We ran r²SCAN on the rhenium/silicon(111) interface and found that its interfacial energy γ is 0.977 J/m2.